Simulation summary

Within DFT (LDA), the neutral point defect Va_N (next to 1 Mo and 5 Ta) in AlMoN2Ta2 (P2_1/m) (supercell size: 24 atoms) is found to have a DOS within ~0.4 eV of EF of 0.387 states/eV per atom.
S4SnZr (P2_1) was studied in GW (G₀W₀@r2SCAN), where its calculated band gap equals 1.53 eV.
The (001) surface of Ag4Cu (Cmcm) (8.0 Å film) was studied in DFT-r2SCAN, where its average nearest-neighbor distance ⟨dNN⟩ equals 2.709 Å, its film thickness measured between the outermost atomic centers equals 6.144 Å and its minimum atomic pair distance r_min equals 2.506 Å.
a (100)-oriented HfO4V surface (C2/m) (18.1 Å thick film) was studied in DFT-PBEsol, where its net magnetization equals 0.17 μB/atom.